{"formula": "Ca3InP3", "sg": "Pnma", "case": "(100) surface, ending in half a plane of P over Ca, Ca, P, Ca, InP, InP, Ca, P, Ca, Ca and 2 P", "xc": "r²SCAN", "specific surface energy [J/m^2]": 0.61}
{"formula": "TiMoC2", "sg": "R-3m", "case": "(10-11) surface, ending in half a plane of Ti over C", "xc": "r²SCAN", "specific surface energy [J/m^2]": 2.61}
{"formula": "Sr2Rh3Ir", "sg": "R-3m", "case": "(01-12) surface, ending in half a plane of RhIr over Sr", "xc": "r²SCAN", "specific surface energy [J/m^2]": 1.39}
{"formula": "LiHF2", "sg": "R-3m", "case": "(10-14) surface, ending in F over LiH", "xc": "r²SCAN", "specific surface energy [J/m^2]": 0.53}
{"formula": "FeIn3Ti2O10 (101) surface", "sg": "P2_1, monoclinic", "case": "top layer O, then O and TiO2", "xc": "r2SCAN+U", "specific surface energy [J/m^2]": 1.06}
{"formula": "calcium borohydride diammoniate (100) surface", "sg": "Pbcn, orthorhombic", "case": "top layer 2 H (out of 3 H), then H, HB (out of NH2B), NH (out of NH2B), H, H (out of 3 H) and Ca", "xc": "r2SCAN+rVV10", "specific surface energy [J/m^2]": 0.33}
{"formula": "Ta3W (011) surface", "sg": "Immm, orthorhombic", "case": "top layer a half-occupied layer of Ta, then Ta and W", "xc": "r²SCAN", "specific surface energy [J/m^2]": 3.08}
{"formula": "CaRhIn", "sg": "Pnma", "case": "(001) surface, ending in Ca over Rh", "xc": "r²SCAN", "specific surface energy [J/m^2]": 1.11}
{"formula": "Ca5Sn2As6 (010) surface", "sg": "Pbam, orthorhombic", "case": "top layer Ca, then As", "xc": "r2SCAN+rVV10", "specific surface energy [J/m^2]": 0.80}
{"formula": "Sc3Se2S2", "sg": "C2/m", "case": "(201) surface, ending in Se over Sc", "xc": "r²SCAN", "specific surface energy [J/m^2]": 0.57}
{"formula": "monoclinic praseodymium scandium borate (11-1) surface", "case": "top layer O, then 2 O", "xc": "r²SCAN", "specific surface energy [J/m^2]": 0.91}
{"formula": "Ti2Si", "sg": "I4/mcm", "case": "(100) surface, ending in half a plane of Si over Ti", "xc": "r²SCAN", "specific surface energy [J/m^2]": 2.83}
{"formula": "CuAuF5 (011) surface", "sg": "P-1, triclinic", "case": "top layer F, then F and CuAuF", "xc": "r²SCAN", "specific surface energy [J/m^2]": 0.26}
{"formula": "sodalite-type Mg4P6N12S (110) surface", "case": "top layer a half-occupied layer of P, then 2 N", "xc": "r²SCAN", "specific surface energy [J/m^2]": 2.59}
{"formula": "Eu2Cu(SO4)2(TeO3)2", "sg": "P-1", "case": "(010) surface, ending in O over O and EuSO2Te", "xc": "r²SCAN", "specific surface energy [J/m^2]": 0.34}
{"formula": "gadolinium hexaboride (111) surface", "sg": "Pm-3m, cubic", "case": "top layer 3 B, then Gd", "xc": "r²SCAN", "specific surface energy [J/m^2]": 1.53}
{"formula": "magnesium thioaluminate (0001) surface", "sg": "R-3m, rhombohedral", "case": "top layer S, then Al", "xc": "r2SCAN+rVV10", "specific surface energy [J/m^2]": 0.12}
{"formula": "La2Ni5B4", "sg": "C2/m", "case": "(20-1) surface, ending in B over La", "xc": "r²SCAN", "specific surface energy [J/m^2]": 1.79}
{"formula": "SrAu2P4 (001) surface", "sg": "Fddd, orthorhombic", "case": "top layer a half-occupied layer of Sr, then AuP2", "xc": "r²SCAN", "specific surface energy [J/m^2]": 0.44}
{"formula": "KLi3PbO4 (114) surface", "sg": "P-1, triclinic", "case": "top layer KLi3PbO4, then KLi3PbO4", "xc": "r²SCAN", "specific surface energy [J/m^2]": 0.96}
{"formula": "Bi12TiO20 (310) surface", "sg": "I23, cubic", "case": "top layer Bi (out of Bi2O3), then a half-occupied layer of O, 3 O, a half-occupied layer of O, O, BiO3 (out of Bi2O3) and Bi2O", "xc": "r²SCAN", "specific surface energy [J/m^2]": 0.54}
{"formula": "Zr3Pd4Bi2Sb2 (101) surface", "sg": "I-42m, tetragonal", "case": "top layer a half-occupied layer of Bi, then Pd", "xc": "r²SCAN", "specific surface energy [J/m^2]": 1.28}
{"formula": "SrRhSb (001) surface", "sg": "P2_1/c, monoclinic", "case": "top layer Rh, then Sr", "xc": "r2SCAN+rVV10", "specific surface energy [J/m^2]": 1.21}
{"formula": "SrMgAu2Ga2 (0001) surface", "sg": "P-3m1, trigonal", "case": "top layer a half-occupied layer of Sr, then Ga", "xc": "r²SCAN", "specific surface energy [J/m^2]": 0.96}
{"formula": "Al4Cr2O9 (01-11) surface", "sg": "P-3c1, trigonal", "case": "top layer a half-occupied layer of O, then Al, a half-occupied layer of O and O", "xc": "r2SCAN+U", "specific surface energy [J/m^2]": 2.12}
{"formula": "Nb2NiP", "sg": "P21/m", "case": "(10-1) surface, ending in Ni over Nb", "xc": "r²SCAN", "specific surface energy [J/m^2]": 2.67}
{"formula": "Sr2CoScPO3 (001) surface", "sg": "P4/nmm, tetragonal", "case": "top layer O, then Sr", "xc": "r²SCAN", "specific surface energy [J/m^2]": 0.89}
{"formula": "Cu6Ge", "sg": "R-3m", "case": "(10-11) surface, ending in Cu over Cu, Cu and Ge", "xc": "r²SCAN", "specific surface energy [J/m^2]": 1.48}
{"formula": "ZrMnRh2 (111) surface", "sg": "P4/mmm, tetragonal", "case": "top layer ZrMnRh2, then ZrMnRh2", "xc": "r²SCAN", "specific surface energy [J/m^2]": 1.96}
{"formula": "MnNi4 (110) surface", "sg": "I4/m, tetragonal", "case": "top layer a half-occupied layer of Mn, then Ni", "xc": "r²SCAN", "specific surface energy [J/m^2]": 2.44}
{"formula": "rhombohedral K2Sn2O3 (0001) surface", "case": "top layer a half-occupied layer of K, then Sn", "xc": "r²SCAN", "specific surface energy [J/m^2]": 0.29}
{"formula": "LaPdGa", "sg": "Pnma", "case": "(101) surface, ending in La over Pd, La and Ga", "xc": "r²SCAN", "specific surface energy [J/m^2]": 0.89}